Computed values

Crystal & Case & Functional & Remark & Result \\
\hline
surface-hydroxylated m-HfO2(-111) (2.3 OH_t and 2.3 OH_br per nm²) & S atom (bonded to 2 O, and to O of the surface) of intact adsorbed SO2, 0.76 nm⁻² coverage & r2SCAN ΔSCF on r2SCAN+rVV10 geometries & not checked against measurements & ΔBE_initial(S 2p3/2) vs. S bonded to 2 O in SO2(g) -0.05 eV \\
interstitial H near the interface of orthorhombic Hf0.5Zr0.5O2(100) on amorphous SiO2 & 1.8 Å into the amorphous SiO2 from interface 1, bonded to 1 O at charge +1, bonded to 1 Si at charge -1 & hybrid DFT (HSE06) & one site in one model; its depth differs with its charge; this method missed its lab check & thermodynamic transition level (+1/-1) with respect to the valence band maximum of orthorhombic Hf0.5Zr0.5O2 4.09 eV; (+1/-1) CTL below the CBM of orthorhombic Hf0.5Zr0.5O2 1.48 eV; Fermi level above the amorphous SiO2 VBM at which charge states +1 and -1 have equal formation energy 4.61 eV; depth of the (+1/-1) defect level below the conduction band edge of amorphous SiO2 2.86 eV \\
interstitially incorporated C close to where the Al2O3 film meets the 4H-SiC(0001) substrate & interface 1 between 4H-SiC (Si face, (0001)) and amorphous Al2O3, 1.1 Å into the Al2O3, bonded to 1 Al + 2 O at charge +2, to 3 Al + 1 O at charge -2 & HISS & one site in one model; a metastable level in HSE06; includes a wider rearrangement of the stack; its depth differs with its charge; the same calculation in HSE06 missed its lab check & trap energy ET − EV for the 0/-1 transition, with EV of 4H-SiC 2.90 eV \\
the product complex of the gas-phase ligand exchange HfH(CH3O)3 + SiH4 → HfH2(CH3O)2 + SiH3OCH3 & singlet & PW6B95-D3(BJ)//ωB97X-D3(BJ) & not checked against measurements & relative enthalpy ΔH at 298 K (isolated reactants taken as zero) 34.1 kJ/mol \\
As_Ga near the HfO2/GaAs(110) interface & 7.1 Å into GaAs from interface 2, lower (110) face of GaAs against HfO2, site bonded to 4 As & TASK & one site in one model; the same calculation in HSE06 missed its lab check & effective correlation energy U (negative for negative-U behavior), charge state +1 0.43 eV; effective correlation energy U (negative for negative-U behavior), charge state 0 0.76 eV; effective correlation energy U (negative for negative-U behavior), charge state -1 -0.07 eV \\
intermediate in the aqueous cleavage of the Sn-O bond of Sn(OH)3-OSn(OH)3 (a cluster model of SnO2) by NH2OH (by its O) & 3 further explicit waters, etchant at 1 mol/L, a path on which the metal first binds the new group; at this point: with the bond whole and a new group other than water on the metal & B3LYP-D4/C-PCM & - & Sn–O_LG distance (LG: leaving group) 2.137 Å \\
Cl/Si0.5Ge0.5(100)-(2×1) with two Cl per dimer, one on each atom & O atom (bonded to Ru; one of 2 alike) of intact adsorbed RuO4, 0.82 nm⁻² coverage & PBEsol ΔSCF on r2SCAN+rVV10 geometries & its lab check passed, but had no case like this; one random arrangement of the alloy; at best metastable, as a reacted form is lower; a bond of the surface opens; less sure, as electrons probably drifted into a level that the hole pulls down & O 1s core-level binding energy (CLBE, from the surface's pre-adsorption vacuum level, aligned to one measured peak) 536.06 eV \\
amorphous In-Ga-Zn oxide (In:Ga:Zn = 3:1:1) & O atom (bonded to 4 In; 3.97 Å from the defect) at an O vacancy (charge +2; the missing O was bonded to 4 In; nearest metals In at 2.2 Å, In at 2.4 Å, In at 2.5 Å, In at 2.8 Å and Zn at 3.3 Å) & DFT (r2SCAN) & such values missed their lab check; a learned potential made the glass; includes a lasting rearrangement of the glass & ¹⁷O QCC (C_Q) -1.95 MHz; electric-field-gradient (EFG) asymmetry η 0.65 \\
HCN* → CH* + N* on Al/Sc-terminated Al3Sc(111) with 12.1 N per nm² already adsorbed & cell cross-section 1.16 nm^2 & rev-vdW-DF2 & not checked against measurements; the surface itself rearranges; the layer rearranges into a higher form than its reference, and a lower one may exist; the layer rearranges into a lower form than its reference; the layer has a lower arrangement that the search missed; may include a further rebuilding of the surface & reaction energy for separately adsorbed reactants and products -1.69 eV \\
decomposition of surface-bound SiF2 to surface-bound SiF and fluorine adatom on Ir(100) & - & rev-vdW-DF2 & not checked against measurements & reaction energy for separately adsorbed reactants and products 0.30 eV \\
supported Ir_5 cluster on surface-fluorinated α-Al2O3(0001) carrying 15.3 bridge-bonded F atoms/nm² & lowest-energy structure found, unreacted with the surface & rev-vdW-DF2 & the same calculation in r2SCAN+rVV10 missed its lab check; the flat form isn't level & binding energy per atom relative to isolated adatoms (positive = bound) 3.84 eV; ΔE for detaching one adatom to infinite separation on the surface 4.75 eV; formation energy per atom relative to the bulk metal 3.70 eV; binding energy per atom relative to free atoms (positive = bound) 4.01 eV; energy to split into supported clusters of 3 and 2 atoms 5.43 eV \\
(101) surface of α-cristobalite SiO2 with a single-silanol density of 4.9 nm⁻² & etch step (*O)3Si(CH3) + H2O(g) → (*O)2Si(CH3)(OH) + *OH (H2O breaking the Si-O back bond), supercell cross-section 1.63 nm² & HSE06-D3(BJ)//r2SCAN+rVV10 & not checked against measurements & reactant adsorption energy (negative if bound) -0.71 eV \\